## monoclinic VO₂Te (C2/m)
r2SCAN+U results
visible light transmission (VLT) through a 10 nm film: 44 %

## monoclinic tantalum triselenide (P2₁/m)
r2SCAN+rVV10 results
visible light transmission (VLT) through a 10 nm film: 51 %

## hexagonal Mg₄RuIrSi₂ (P6̄m2)
r2SCAN results
visible light transmission (VLT) through a 10 nm film: 30 %

## tetragonal Ca₂Au₂Pb (P4/mbm)
r2SCAN results
visible light transmission (VLT) through a 10 nm film: 39 %

## monoclinic NbSe₂S (P2₁/m)
r2SCAN+rVV10 results
visible light transmission (VLT) through a 10 nm film: 47 %

## trigonal TiSnS₂ (P3m1)
r2SCAN+rVV10 results
visible light transmission (VLT) through a 10 nm film: 36 %

## tetragonal SrAgSb₂ (P4/nmm)
r2SCAN+rVV10 results
visible light transmission (VLT) through a 10 nm film: 67 %

## tetragonal Li₄NbO₄ (I4/m)
r2SCAN results
visible light transmission (VLT) through a 10 nm film: 84 %